The (111) surface of antiperovskite Mn3SnN (Pm-3m) (ending in half a plane of N over Mn3Sn) was studied in r2SCAN meta-GGA, where its azimuthally averaged tensile surface stress equals 1.0 N/m. the alpha-Cu2P2O7(110) surface (No. 15) (terminated by 3 O, with Cu beneath) was studied in r2SCAN meta-GGA, where its out-of-plane displacement of outer oxygen atoms (positive away from the slab centre) equals -0.02 Å. Within r2SCAN+rVV10, the BiSe2(31-2) surface (No. 12) (Se-terminated, with Se, Se and Bi beneath) is found to have a specific surface energy of 0.4 J/m2. A vacancy on the nitrogen sublattice in ordered In0.5Ga0.5N (No. 122) (assuming phase equilibrium with the bulk decomposition products) was studied in r2SCAN with HSE06 band edges (remark: further charges may be stable), where its formation energy with the Fermi level at midgap equals 0.92 eV. Within HSE06 hybrid DFT, the indium-gallium pair (In_Ga–Ga_i) in alpha-GaN (remark: the host may rearrange around In_Ga–Ga_i(-1); shallow levels aren't counted) is found to have a lowest stable charge state of -1 e. Within r2SCAN with HSE06 band edges, a vacancy on the sulfur sublattice in InPS4 (No. 82) (remark: further charges may be stable) is found to have a (2+/0) defect level above the top of the valence band of 0.87 eV, a (2+/0) defect level below the bottom of the conduction band of 2.63 eV, a (0/-) defect level above the top of the valence band of 2.38 eV, a (0/-) defect level below the bottom of the conduction band of 1.11 eV, a (-/2-) defect level above the top of the valence band of 2.57 eV and a (-/2-) defect level below the bottom of the conduction band of 0.92 eV. The germanium-sulfur pair (Ge_Al–S_N) in 2H-AlN was studied in r2SCAN meta-GGA, where its ΔE relative to the closest pair (lowest found, q = +2, d = 3.08 Å) equals -0.06 eV, its ΔE relative to the closest pair (lowest found, q = +2, d = 3.64 Å) equals -0.19 eV and its ΔE relative to the closest pair (lowest found, q = +2, d = 4.37 Å) equals -0.25 eV. Within r2SCAN with HSE06 band edges, a vacancy on the calcium sublattice in Ca2B6O11 (No. 14) (4e Wyckoff site, (x, y, z) = (0.03, 0.01, 0.28)) is found to have an emission linewidth at 300 K for electron capture by the -1 charge state of 1.00 eV. An interstitial hydrogen atom in Sn2O(CN2) (No. 56) was studied in r2SCAN with HSE06 band edges, where its no-phonon line energy for electron trapping by the defect in charge state 0 equals 1.42 eV, its reorganisation energy λ for electron capture by a centre of charge 0 equals 0.76 eV, its average vibrational quantum for electron capture by a centre of charge 0 equals 56 meV, its lower bound on the HR factor for electron capture at charge 0 equals 13.5, its classical ΔEb for nonradiative electron capture at charge 0 equals 0.15 eV and its Eem (radiative e⁻ capture, initial charge 0) equals 0.66 eV. the LaZn2InAl(001) surface (No. 119) (terminated by half a layer of La, with Zn beneath) was studied in r2SCAN meta-GGA, where its out-of-plane displacement of outer lanthanum atoms (positive away from the slab centre) equals -0.32 Å. Within HSE06 hybrid DFT, a chemically disordered alloy of Cu2Zn0.625Mg0.375SiS4 (No. 31) is found to have a calculated Eg^SOC of 2.75 eV and a calculated Eg bowing factor of 0.31 eV. The (001) surface of La4IrSe2S (P2/m) (ending in half a plane of Se over La) was studied in r2SCAN+rVV10, where its specific surface energy equals 1.2 J/m2. Within r2SCAN+rVV10 with HSE06 band edges, substitutional aluminum on the magnesium site in ordered Mg0.5Hg0.5Se (No. 115) (under the most favorable growth conditions for the defect) is found to have a formation energy with the Fermi level at midgap of -0.38 eV. A vacancy on the selenium sublattice in Y2TeSe2 (No. 71) was studied in r2SCAN+rVV10 with HSE06 band edges (remark: further charges may be stable), where its N_unpaired (q = +2) equals 0.00, its N_unpaired (q = +1) equals 1 and its N_unpaired (q = 0) equals 0.00. F on Te's site in La2Cu2O2TeS (P4mm) (in the growth that favours it most) was studied in r2SCAN with HSE06 band edges, where its defect formation energy of the +1 charge state for EF at the valence band edge equals 1.24 eV, its defect formation energy of the 0 charge state for EF at the valence band edge equals 2.08 eV and its defect formation energy of the -1 charge state for EF at the valence band edge equals 2.72 eV. Substitutional potassium on the cesium site in Cs4Mg3H10 (No. 64) (at (0, 0.05, 0.36), Wyckoff 8f) was studied in DD-RSH-CAM (remark: further charges may be stable), where its (2+/0) defect level above the top of the valence band equals 2.10 eV and its (2+/0) defect level below the bottom of the conduction band equals 3.55 eV. Within r2SCAN meta-GGA, the (100) surface of La3B2N4 (Immm) (ending in La3B2N4 over La3B2N4) is found to have an out-of-plane displacement of outer boron atoms (positive away from the slab centre) of 0.07 Å and an out-of-plane displacement of outer nitrogen atoms (positive away from the slab centre) of -0.13 Å. Within r2SCAN with HSE06 band edges, interstitial H in BaSm2PtO5 (P4/mbm) (in the growth that favours it most) (remark: further charges may be stable) is found to have a formation energy with the Fermi level at midgap of 1.38 eV. Within r2SCAN with HSE06 band edges, substitutional erbium on the tantalum site in beta-TaON (No. 14) (under the most favorable growth conditions for the defect) is found to have a formation energy with the Fermi level at midgap of 3.97 eV. A random alloy of Fe0.25Sn0.75Pt3 (Pm-3m) was studied in r2SCAN meta-GGA, where its formation energy from the elements equals -0.4 eV/atom. Within r2SCAN meta-GGA, a dilute Si solute in AlTiN2 (P4/mmm) (remark: it replaces Ti) is found to have an enthalpy of solution at saturation of 1.25 eV and a volume change of the host lattice of -3.9 Å³ per solute atom. A random alloy of V2O4.625Te0.375 (Pmmn) was studied in r2SCAN+rVV10 (remark: The cell didn't keep the structure that is given, since its atoms moved up to 1.3 Å from their sites, so its values are those of a distorted form), where its mean V–O bond distance in the given structure equals 1.84 Å and its mean V–Te bond distance in the given structure equals 2.80 Å. The aluminum-nitrogen pair (Al_Zn–N_O) in InGaZnO4 (No. 10) (alloy with ordered site occupancy) was studied in HSE06 hybrid DFT (remark: Al_Zn–N_O(+5) has rearranged away from the named sites; Al_Zn–N_O(+5) may not be converged; the host may rearrange around Al_Zn–N_O(+5)), where its metastable (5+/4+) defect level above the top of the valence band equals 1.14 eV and its metastable (5+/4+) defect level below the bottom of the conduction band equals 1.85 eV. Within RPA+ on r2SCAN's orbitals, O migration by the vacancy mechanism in Al2O3 (corundum, charge +2) (remark: not checked against measurements) is found to have an Em (shortest jump, 2.53 Å) of 1.05 eV.